## CsTaF6 (Fm-3m)
PET-MAD-S 1.6 (machine-learned potential) results
wavenumber of the lowest-lying optical phonon at the Brillouin zone centre (negative if imaginary): 37.72 cm-1

## monoclinic nitrogen dioxide, at 2 GPa
r²SCAN+D3(BJ) results
wavenumber of the lowest-lying optical phonon at the Brillouin zone centre (negative if imaginary): 62.63 cm-1

## ScPt2In (P4/mmm)
DFT (PBEsol) results
wavenumber of the lowest-lying optical phonon at the Brillouin zone centre (negative if imaginary): 89.43 cm-1

## cubic Ca-Li-Sc-In compound CaLiScIn (F-43m, cubic)
SevenNet-l3i5 (machine-learned potential) results
wavenumber of the lowest-lying optical phonon at the Brillouin zone centre (negative if imaginary): 103.2 cm-1

## 3R-niobium diselenide (R3m, rhombohedral), -0.5% uniaxial strain parallel to [11-20]
GFN1-xTB (tight binding) results
remark: doubtful: it relaxed to a cell whose proportions differ from the given one's by over 8%
wavenumber of the lowest-lying optical phonon at the Brillouin zone centre (negative if imaginary): 94.70 cm-1

## tetragonal Sr-Sc-Pt-Zn compound SrScPt2Zn (I-4m2, tetragonal)
DFT (PBEsol) results
wavenumber of the lowest-lying optical phonon at the Brillouin zone centre (negative if imaginary): 85.81 cm-1
300 K lattice-scattering resistivity in the basal plane: 21.65 micro-ohm cm
phonon-limited resistivity along the c axis at room temperature: 13.90 micro-ohm cm
λ_e-ph: 0.210
electron mean free path at room temperature: 10.88 nm

## trigonal Zr3SSe5 (P3m1, trigonal), +2% equibiaxial strain in (0001)
rVV10 results
wavenumber of the lowest-lying optical phonon at the Brillouin zone centre (negative if imaginary): 21.01 cm-1

## hexagonal indium nitride (P-6m2, hexagonal)
HSE06 hybrid DFT results
wavenumber of the lowest-lying optical phonon at the Brillouin zone centre (negative if imaginary): 197.3 cm-1

## orthorhombic Ta-W compound TaW3 (Immm, orthorhombic), -1% equibiaxial strain in (001)
r2SCAN meta-GGA results
wavenumber of the lowest-lying optical phonon at the Brillouin zone centre (negative if imaginary): 146.0 cm-1

## orthorhombic ScWN3 (scandium tungsten nitride) (Pmc21, orthorhombic)
PET-MAD-S 1.6 (machine-learned potential) results
wavenumber of the lowest-lying optical phonon at the Brillouin zone centre (negative if imaginary): 91.16 cm-1

## hexagonal CoSiN2 (P63/mmc, hexagonal)
vdW-DF2 results
wavenumber of the lowest-lying optical phonon at the Brillouin zone centre (negative if imaginary): 96.58 cm-1

## tetragonal FrRb2TaO4 (francium rubidium tantalum oxide) (I-42m, tetragonal), constrained to the FrK2TaO4 lattice
PET-MAD-S 1.6 (machine-learned potential) results
wavenumber of the lowest-lying optical phonon at the Brillouin zone centre (negative if imaginary): -68.79 cm-1

## MgTaAu2 (Pmmm)
DFT (PBEsol) results
wavenumber of the lowest-lying optical phonon at the Brillouin zone centre (negative if imaginary): 76.24 cm-1
λ_e-ph: 0.543
electron mean free path at room temperature: 7.392 nm

## tetragonal cadmium orthosilicate (I4/mmm, tetragonal), constrained to the Sr2SiO4 lattice
vdW-DF3-opt2 results
wavenumber of the lowest-lying optical phonon at the Brillouin zone centre (negative if imaginary): -54.43 cm-1

## monoclinic ordered Zn0.75Cd0.25S0.25Se0.25Te0.5 (Cm, monoclinic)
Stillinger-Weber (force field) results
wavenumber of the lowest-lying optical phonon at the Brillouin zone centre (negative if imaginary): 98.62 cm-1

## Pt3Ag2Cu (P-3m1)
DFT (PBEsol) results
wavenumber of the lowest-lying optical phonon at the Brillouin zone centre (negative if imaginary): 34.63 cm-1

## rhombohedral zinc sulfide (R3m, rhombohedral), +1.5% equibiaxial strain in (0001)
HSE06 hybrid DFT results
wavenumber of the lowest-lying optical phonon at the Brillouin zone centre (negative if imaginary): 58.32 cm-1

## orthorhombic Na4TlI5 (sodium thallium iodide) (Immm, orthorhombic)
PET-MAD-S 1.6 (machine-learned potential) results
wavenumber of the lowest-lying optical phonon at the Brillouin zone centre (negative if imaginary): 23.27 cm-1

## tetragonal cadmium sulfide (P42/mnm, tetragonal)
DFT (PBEsol) results
wavenumber of the lowest-lying optical phonon at the Brillouin zone centre (negative if imaginary): 18.34 cm-1

## laitakarite (Bi4Se3) (R-3m), +1% biaxial strain in the (0001) plane
r²SCAN+D3(BJ) results
wavenumber of the lowest-lying optical phonon at the Brillouin zone centre (negative if imaginary): 23.49 cm-1

## tetragonal cobalt distannide (I4/mcm, tetragonal), -1.2% uniaxial strain parallel to [100]
DFT (PBEsol) results
wavenumber of the lowest-lying optical phonon at the Brillouin zone centre (negative if imaginary): 104.9 cm-1

## cubic tetracobalt nitride (Pm-3m, cubic), +1.5% equibiaxial strain in (111)
SevenNet-0 (machine-learned potential) results
wavenumber of the lowest-lying optical phonon at the Brillouin zone centre (negative if imaginary): 94.30 cm-1

## MgB2SiO6 (R-3)
DFT (PBEsol) results
wavenumber of the lowest-lying optical phonon at the Brillouin zone centre (negative if imaginary): 284.7 cm-1
direction-averaged optical dielectric constant: 3.187
directionally averaged long-wavelength refractive index: 1.785
optical anisotropy Δn (n_e − n_o): -0.111

## Cs2AlF5 (P4/mmm)
DFT (PBEsol) results
wavenumber of the lowest-lying optical phonon at the Brillouin zone centre (negative if imaginary): 55.39 cm-1
direction-averaged optical dielectric constant: 2.090
directionally averaged long-wavelength refractive index: 1.446
optical anisotropy Δn (n_e − n_o): 0.039

## monoclinic Pd-Au-Sn compound PdAu4Sn (C2/m, monoclinic), +0.75% equibiaxial strain in (010)
DFT (PBEsol) results
wavenumber of the lowest-lying optical phonon at the Brillouin zone centre (negative if imaginary): 49.05 cm-1

## orthorhombic InGaS3 (indium gallium sulfide) (Cmc21, orthorhombic), -3% uniaxial deformation along [100], cell otherwise fixed
r²SCAN+D3(BJ) results
wavenumber of the lowest-lying optical phonon at the Brillouin zone centre (negative if imaginary): 43.34 cm-1

## monoclinic Ca2HgO2Cl2 (C2/m, monoclinic)
DFT (PBEsol) results
wavenumber of the lowest-lying optical phonon at the Brillouin zone centre (negative if imaginary): 90.02 cm-1
direction-averaged optical dielectric constant: 3.565
directionally averaged long-wavelength refractive index: 1.888

## HfVSi2C4 (P3m1)
SevenNet-0 (machine-learned potential) results
wavenumber of the lowest-lying optical phonon at the Brillouin zone centre (negative if imaginary): 73.12 cm-1

## triclinic Ag2TlGaSSe3 (P1, triclinic)
PET-OMAD-S (machine-learned potential) results
wavenumber of the lowest-lying optical phonon at the Brillouin zone centre (negative if imaginary): 29.09 cm-1

## K2ScCl5 (P4/mmm)
WC results
wavenumber of the lowest-lying optical phonon at the Brillouin zone centre (negative if imaginary): -28.71 cm-1

## Be3HgTe4 (P-43m)
r2SCAN meta-GGA results
wavenumber of the lowest-lying optical phonon at the Brillouin zone centre (negative if imaginary): 51.99 cm-1

## triclinic Ti3PtS4Se2Te2 (P1, triclinic), constrained to the Sn3PtS4Se2Te2 lattice
rVV10 results
remark: doubtful: a control may not isolate what it is meant to, or may not be quite as described
wavenumber of the lowest-lying optical phonon at the Brillouin zone centre (negative if imaginary): 59.42 cm-1